r2SCAN meta-GGA predicts that a (10-10)-oriented surface of zirconium zinc antimonide Zr6ZnSb2 [P-62m, #189] (6.6 Å thick) has an avg. NN distance rNN of 2.822 Å, a z_max − z_min of the slab's atomic positions of 4.589 Å and a shortest interatomic distance d_min of 2.661 Å.

HSE06 hybrid DFT gives a (100)-oriented surface of Y-Sc-Ga compound YScGa [Pnma, #62] (7.6 Å thick) (remark: doubtful: it includes the strain energy of another functional's geometry) a γ_surf of 1.35 J/m^2.

MS-PBEl gives bromine replacing carbon (site 2 of 3) in titanium carbide Ti8C5 [R-3m, #166] (1/10 substitution) a DOS near EF (about ±0.4 eV) of 0.476 states/eV per atom.

r2SCAN meta-GGA gives a neutral Pd vacancy (site 3 of 3) in Ca4RhPd3 [P4/mmm] (32-atom cell) a DOS near EF (about ±0.4 eV) of 0.383 states/eV per atom.

DFT (PBEsol) predicts that the hafnium palladium germanide HfPdGe [Cmc2_1, #36] has a DOS near EF (about ±0.4 eV) of 0.260 states/eV per atom.

DFT-LDA predicts that a freestanding sheet of CaS2C2O6F6 [R-3, #148] (layer count 1) has an ionization potential (IP) of 7.78 eV.

r2SCAN meta-GGA predicts that a neutral Rh-on-Pd antisite in RuRh5Pd2 [I4/mmm] (32-atom cell) has a DOS near EF (about ±0.4 eV) of 1.258 states/eV per atom.

r2SCAN meta-GGA predicts that dititanium carbide [Pnma, #62] has a formation enthalpy of -0.78 eV atom⁻¹.

BLYP gives Ta4NiPt [I422] an atomic volume of 17.4 Å³/atom.

r2SCAN meta-GGA predicts that the strontium calcium vanadium oxide Sr2CaV2O7 [Amm2, #38] has a formation enthalpy of -3.02 eV atom⁻¹.

BLYP predicts that a neutral Rb-on-Cs antisite in Cs2RbGaF6 [Fm-3m] (40-atom cell, from the pure elements) (remark: doubtful: it includes the strain energy of another functional's geometry) has an E_form of 0.13 eV.

HSE06 hybrid DFT gives a thin film exposing the (100) face of Ta-Ga-Al compound TaGa2Al (approximately 11 Å in thickness, {110}-oriented in the parent tetragonal frame, cadmium in place of the outermost aluminum) a work function Φ of 3.95 eV.

r2SCAN meta-GGA gives In2NP [P3m1] a unit-cell edge length a of 3.846 Å and a c of 25.41 Å.

DFT (PBEsol) gives a neutral Sn vacancy in La4CoSnBi [P21/m] (28-atom cell) (remark: doubtful: it relaxed to a cell whose proportions differ from the given one's by over 8%) a DOS near EF (about ±0.4 eV) of 0.838 states/eV per atom.

DFT (PBEsol) gives rhodium replacing germanium (site 2 of 2) in germanium(IV) selenide [Fdd2, #43] (1/12 substitution) a net spin magnetic moment per cell of 1 μ_B and a maximum spin magnetic moment on a single atom of 0.359 μ_B.

r2SCAN meta-GGA predicts that the Mg-Y-Ru compound Mg3Y4Ru2 [P2/m, #10] has a unit-cell edge length a of 7.376 Å, a b-axis length of 3.982 Å and a c of 8.166 Å.

DFT-LDA gives the (11-20) surface of Cs2K2CdP2 [R-3m] (14.4 Å film) (remark: doubtful: it includes the strain energy of another functional's geometry) a γ_surf of 0.31 J/m^2.

DFT (PBEsol) predicts that a neutral tin-site vacancy (next to 2 Mg and 10 Sn) in Mg-Sn compound MgSn5 [P-62m, #189] (Mg-rich case, periodic cell with 36 atoms) has an E_form of 0.51 eV.

r2SCAN meta-GGA gives a (110)-oriented surface of Ti-Ir compound TiIr8 [I4/mmm, #139] (23.0 Å thick) an avg. NN distance rNN of 2.681 Å, a z_max − z_min of the slab's atomic positions of 21.00 Å and a shortest interatomic distance d_min of 2.617 Å.

HSE06 hybrid DFT predicts that a (001)-oriented surface of palladium zinc arsenide Pd8Zn2As [Immm, #71] (6.6 Å thick) has a work function Φ of 4.89 eV.

r2SCAN meta-GGA predicts that a (110)-oriented surface of Sc-Zr-Ru-Fe compound ScZrRuFe [F-43m, #216] (4.5 Å thick) has a computed band gap of 0.00 eV.

DFT (PBEsol) gives a neutral carbon-site vacancy (site 3 of 3) in ordered Hf0.2Ti0.8C [R-3m, #166] (40 atoms per supercell, pure elements as reference) an E_form of 0.99 eV.

EAM (force field) predicts that a (001)-oriented surface of Au-Cu compound Au6Cu5 [Immm, #71] (17.8 Å thick) has a γ_surf of 1.34 J/m^2.

r2SCAN meta-GGA gives Zn substituting for Ga in SrGaSi [P-6m2] (1 in 8) a unit-cell edge length a of 4.184 Å, a c of 4.729 Å, an average nearest-neighbor distance at the 3-coordinate dopant site of 2.382 Å and a relative variation of the volume per atom of 0.151 %.

HSE06 hybrid DFT predicts that Y substituting for Sr (8-fold site) in SrHfO3 [Cmcm] (1 in 8) (remark: doubtful: the k-mesh, or the interpolation on it, may be too coarse) has a computed widest band gap in the vicinity of the Fermi level of 5.509 eV. When undoped SrHfO3 (cubic perovskite, Pm-3m) is measured, the band gap is 6.1 eV.

r2SCAN+D3(BJ) gives SnNbZr2S6Te2 [Cm, #8] a computed band gap of 0.00 eV.

vdW-DF3-opt1 gives a (110)-oriented surface of Sc-Rh-Ga compound Sc3RhGa2 [P4/mmm, #123] (9.3 Å thick) a work function Φ of 4.04 eV.

MVS predicts that Ga substituting for Mn in YCuMnTe3 [Cmcm] (1 in 6) has a DOS near EF (about ±0.4 eV) of 0.244 states/eV per atom, a near-EF spin polarization of 49.31 %, a net spin magnetic moment per cell of 24.18 μ_B and a maximum spin magnetic moment on a single atom of 4.349 μ_B.

DFT (PBEsol) predicts that the MgB2S4 (100) surface [I4/m, #87] (13.5 Å thick) has a γ_surf of 0.35 J/m^2.

HSE06 hybrid DFT predicts that the ordered Hf0.2Zr0.8Zn (110) surface [P4/mmm, #123] (4.6 Å thick) has a computed band gap of 0.00 eV.

HSE06 hybrid DFT predicts that a neutral hydrogen interstitial defect in potassium platinum gold oxide K5PtAuO2 [P4/mmm, #123] (36 atoms per supercell, pure elements as reference) (remark: doubtful: it includes the strain energy of another functional's geometry) has an E_form of 0.48 eV.

r2SCAN meta-GGA gives Mg4Mo3WN8 [Imm2] an electron effective mass of 0.61 m0.